{"formula": "[Ba(H2O)9]²⁺(aq) + Cl⁻(aq) ⇌ [BaCl(H2O)7]⁺(aq) + 2 H2O", "xc": "ωB97M-V/C-PCM//B3LYP-D4 with no outer waters", "remark": "the same calculation in ωB97M-V/SMD missed its lab check", "log K for binding at 25 °C": 1.0}
{"formula": "anation of [Ga(H2O)6]³⁺ by NO2⁻ in aqueous medium to yield [Ga(NO2)(H2O)5]²⁺ and H2O", "case": "ligand, in any protonation state: nitrite", "xc": "DLPNO-CCSD(T)/CBS//B3LYP-D4 plus ωB97M-V/SMD solvation with no outer waters", "remark": "the same calculation in ωB97M-V/SMD missed its lab check; the method's mean absolute error on like measurements is 9.5 log units", "log K for binding at 25 °C": 9.1}
{"formula": "the aqueous equilibrium [Co(H2O)6]²⁺ + C4H13N3 ⇌ [Co(C4H13N3)(H2O)3]²⁺ + 3 H2O", "case": "ligand, in any protonation state: diethylenetriamine", "xc": "ωB97M-V/SMD//B3LYP-D4 with 12 explicit outer waters", "remark": "this method missed its lab check; the method's mean absolute error on like measurements is 1.8 log units", "log K for binding at 25 °C": 13.6, "standard Gibbs energy of reaction (ΔrG°) at 25 °C [kJ mol⁻¹]": -77.5}
{"formula": "the aqueous equilibrium [Y(H2O)8]³⁺ + C2H3O2⁻ ⇌ [Y(C2H3O2)(H2O)6]²⁺ + 2 H2O", "case": "ligand, in any protonation state: acetate", "xc": "DLPNO-CCSD(T)/CBS//B3LYP-D4 plus ωB97M-V/SMD solvation with no outer waters", "remark": "the same calculation in ωB97M-V/SMD missed its lab check; the method's mean absolute error on like measurements is 9.5 log units", "log K for binding at 25 °C": 9.1}
{"formula": "reaction [In(NH3)2(H2O)4]³⁺ + NH3 ⇌ [In(NH3)3(H2O)3]³⁺ + H2O in aqueous solution", "xc": "r²SCAN-D4/SMD//B3LYP-D4 with 12 explicit outer waters", "remark": "the same calculation in ωB97M-V/SMD missed its lab check; the method's mean absolute error on like measurements is 1.9 log units", "log K for binding at 25 °C": 3.2}
{"formula": "the aqueous equilibrium [PbF2(H2O)] + F⁻ ⇌ [PbF3]⁻ + H2O", "xc": "ωB97M-V/SMD//B3LYP-D4 with no outer waters", "remark": "this method missed its lab check; the method's mean absolute error on like measurements is 8.1 log units", "log K for binding at 25 °C": 11.8, "standard Gibbs energy of reaction (ΔrG°) at 25 °C [kJ mol⁻¹]": -67.2}
{"formula": "formation of [Cu(C2F3O2)(H2O)5]⁺ from [Cu(H2O)6]²⁺ and C2F3O2⁻ with release of H2O in aqueous solution", "case": "ligand, in any protonation state: trifluoroacetate", "xc": "ωB97M-V/C-PCM//B3LYP-D4 with no outer waters", "remark": "the same calculation in ωB97M-V/SMD missed its lab check", "log K for binding at 25 °C": 8.3}
{"formula": "formation of [Mg(NO3)(H2O)5]⁺ from [Mg(H2O)6]²⁺ and NO3⁻ with release of H2O in aqueous solution", "case": "ligand, in any protonation state: nitrate", "xc": "PBE0-D3(BJ)/SMD//B3LYP-D4 with 12 explicit outer waters", "remark": "the same calculation in ωB97M-V/SMD missed its lab check; the method's mean absolute error on like measurements is 2.2 log units", "log K for binding at 25 °C": 0.3}
{"formula": "aqueous equilibrium [Sc(H2O)7]³⁺ + C2H4O7P2⁴⁻ ⇌ [Sc(C2H5O7P2)(OH)(H2O)3]⁻ + 3 H2O", "case": "ligand, in any protonation state: 1-hydroxyethane-1,1-diphosphonate", "xc": "ωB97M-V/SMD//B3LYP-D4 with 12 explicit outer waters", "remark": "this method missed its lab check; the method's mean absolute error on like measurements is 1.8 log units", "log K for binding at 25 °C": 22.3, "standard Gibbs energy of reaction (ΔrG°) at 25 °C [kJ mol⁻¹]": -127.4}
{"formula": "displacement of 2 H2O from [Ni(H2O)6]²⁺(aq) by C2H6O2(aq) to form [Ni(C2H6O2)(H2O)4]²⁺(aq)", "case": "ligand, in any protonation state: ethylene glycol", "xc": "r²SCAN-D4/SMD//B3LYP-D4 with no outer waters", "remark": "the same calculation in ωB97M-V/SMD missed its lab check; the method's mean absolute error on like measurements is 8.8 log units", "log K for binding at 25 °C": 0.7}
{"formula": "anation of [Ga(H2O)6]³⁺ by H3SiO4⁻ in aqueous medium to yield [Ga(H3SiO4)(H2O)5]²⁺ and H2O", "case": "ligand, in any protonation state: silicate", "xc": "PBE0-D3(BJ)/SMD//B3LYP-D4 with no outer waters", "remark": "the same calculation in ωB97M-V/SMD missed its lab check; the method's mean absolute error on like measurements is 8.8 log units", "log K for binding at 25 °C": 20.4}
{"formula": "complexation reaction [Ga(H2O)6]³⁺ + C7H3NO4²⁻ = [Ga(C7H3NO4)(H2O)3]⁺ + 3 H2O in water", "case": "ligand, in any protonation state: dipicolinate", "xc": "ωB97M-V/SMD//B3LYP-D4 with 12 explicit outer waters", "remark": "this method missed its lab check; the method's mean absolute error on like measurements is 1.8 log units; a structure keeps a stray imaginary mode", "log K for binding at 25 °C": 13.5, "standard Gibbs energy of reaction (ΔrG°) at 25 °C [kJ mol⁻¹]": -77.2}
{"formula": "aqueous equilibrium [Cu(HO2)2(H2O)3] + HO2⁻ ⇌ [Cu(HO2)3(H2O)]⁻ + 2 H2O", "case": "ligand, in any protonation state: peroxide", "xc": "ωB97M-V/C-PCM//B3LYP-D4 with no outer waters", "remark": "the same calculation in ωB97M-V/SMD missed its lab check", "log K for binding at 25 °C": 12.9}
{"formula": "complex formation in water (C2H6O7P2²⁻ + [Fe(H2O)6]³⁺ ⇌ [Fe(C2H6O7P2)(H2O)5]⁺ + H2O)", "case": "ligand, in any protonation state: 1-hydroxyethane-1,1-diphosphonate", "xc": "ωB97M-V/SMD//B3LYP-D4 with 12 explicit outer waters", "remark": "this method missed its lab check; the method's mean absolute error on like measurements is 1.8 log units", "log K for binding at 25 °C": 7.2, "standard Gibbs energy of reaction (ΔrG°) at 25 °C [kJ mol⁻¹]": -40.9}
{"formula": "the aqueous equilibrium [Mn(HO2)(H2O)5]²⁺ + HO2⁻ ⇌ [Mn(HO2)2(H2O)4]⁺ + H2O", "case": "ligand, in any protonation state: peroxide", "xc": "PBE0-D3(BJ)/SMD//B3LYP-D4 with no outer waters", "remark": "the same calculation in ωB97M-V/SMD missed its lab check; the method's mean absolute error on like measurements is 8.8 log units; spin-contaminated", "log K for binding at 25 °C": 18.9}
{"formula": "reaction [Cr(H2O)6]³⁺ + C2H7NO ⇌ [Cr(C2H7NO)(H2O)5]³⁺ + H2O in aqueous solution", "case": "ligand, in any protonation state: ethanolamine", "xc": "r²SCAN-D4/SMD//B3LYP-D4 with no outer waters", "remark": "the same calculation in ωB97M-V/SMD missed its lab check; the method's mean absolute error on like measurements is 8.8 log units", "log K for binding at 25 °C": 12.4}
{"formula": "displacement of 2 H2O from aqueous [Ga(C2H8N2)(H2O)4]³⁺ by one C2H8N2 to form [Ga(C2H8N2)2(H2O)2]³⁺", "case": "ligand, in any protonation state: ethylenediamine", "xc": "PBE0-D3(BJ)/SMD//B3LYP-D4 with no outer waters", "remark": "the same calculation in ωB97M-V/SMD missed its lab check; the method's mean absolute error on like measurements is 8.8 log units", "log K for binding at 25 °C": 17.5}
{"formula": "formation of [In(C2H3O2)2(H2O)4]⁺ from [In(C2H3O2)(H2O)5]²⁺ and C2H3O2⁻ with release of H2O in aqueous solution", "case": "ligand, in any protonation state: acetate", "xc": "ωB97M-V/C-PCM//B3LYP-D4 with no outer waters", "remark": "the same calculation in ωB97M-V/SMD missed its lab check", "log K for binding at 25 °C": 17.9}
{"formula": "aqueous-phase ligand substitution [Ni(H2O)6]²⁺ + C6H8N3O2⁻ → [Ni(C6H8N3O2)(H2O)3]⁺ + 3 H2O", "case": "ligand, in any protonation state: L-histidinate", "xc": "r²SCAN-D4/SMD//B3LYP-D4 with 12 explicit outer waters", "remark": "the same calculation in ωB97M-V/SMD missed its lab check; the method's mean absolute error on like measurements is 1.9 log units", "log K for binding at 25 °C": 14.3}
{"formula": "aqueous-phase ligand substitution [Cd(H2O)7]²⁺ + C2O4²⁻ → [Cd(C2O4)(H2O)4] + 3 H2O", "case": "ligand, in any protonation state: oxalate", "xc": "LC-ωPBE-D3(BJ)/SMD//B3LYP-D4 with no outer waters", "remark": "the same calculation in ωB97M-V/SMD missed its lab check; the method's mean absolute error on like measurements is 8.8 log units", "log K for binding at 25 °C": 13.6}
{"formula": "displacement of 2 H2O from [Cu(H2O)6]²⁺(aq) by C5H5N(aq) to form [Cu(C5H5N)(H2O)4]²⁺(aq)", "case": "ligand, in any protonation state: pyridine", "xc": "r²SCAN-D4/SMD//B3LYP-D4 with 12 explicit outer waters", "remark": "the same calculation in ωB97M-V/SMD missed its lab check; the method's mean absolute error on like measurements is 1.9 log units", "log K for binding at 25 °C": 7.0}
{"formula": "HfCl3(H2O)5+ + Cl- = HfCl4(H2O)2 + 3 H2O (aqueous)", "xc": "ωB97M-V/SMD//B3LYP-D4 with no outer waters", "remark": "this method missed its lab check; the method's mean absolute error on like measurements is 8.1 log units", "log K for binding at 25 °C": 11.2, "standard Gibbs energy of reaction (ΔrG°) at 25 °C [kJ mol⁻¹]": -64.2}
{"formula": "reaction between neutral C6H5N3 and the [Ag(H2O)5]⁺ cation in water that yields [Ag(C6H5N3)(H2O)3]⁺ and releases 2 H2O", "case": "ligand, in any protonation state: benzotriazole", "xc": "LC-ωPBE-D3(BJ)/SMD//B3LYP-D4 with no outer waters", "remark": "the same calculation in ωB97M-V/SMD missed its lab check; the method's mean absolute error on like measurements is 8.8 log units; a structure keeps a stray imaginary mode", "log K for binding at 25 °C": 0.7}
{"formula": "aqueous-phase ligand substitution [Ce(C2H4NO2)(H2O)7]²⁺ + C2H4NO2⁻ → [Ce(C2H4NO2)2(H2O)5]⁺ + 2 H2O", "case": "ligand, in any protonation state: glycinate", "xc": "r²SCAN-D4/SMD//B3LYP-D4 with 12 explicit outer waters", "remark": "the same calculation in ωB97M-V/SMD missed its lab check; the method's mean absolute error on like measurements is 1.9 log units; Ce's f orbital was held fixed, which can move it by several kJ/mol", "log K for binding at 25 °C": 1.2}